Computed values

| crystal | method | result |
|---|---|---|
| recoiling cadmium atom in −2%-strained GaN | DFT (PBEsol) | vacancy–interstitial pair formation energy 10.5 eV; defect-pair relaxation volume 13.6 Å³ |
| Tl knocked out of GaAs at +1% strain | DFT (PBEsol) | vacancy–interstitial pair formation energy 4.77 eV; defect-pair relaxation volume -1.49 Å³ |
| recoiling thallium atom in +2.2%-strained GaSb | DFT (PBEsol) | vacancy–interstitial pair formation energy 2.86 eV |
| recoiling thallium atom in −1%-strained InSb | DFT (PBEsol) | vacancy–interstitial pair formation energy 2.15 eV |
| recoiling cadmium atom in −2.5%-strained AlAs | DFT (PBEsol) | vacancy–interstitial pair formation energy 3.67 eV |
| recoiling cadmium atom in −2%-strained GaAs | DFT (PBEsol) | vacancy–interstitial pair formation energy 3.25 eV |
| Zn knocked out of GaN at −1% strain | DFT (PBEsol) | vacancy–interstitial pair formation energy 8.24 eV; defect-pair relaxation volume 11.9 Å³ |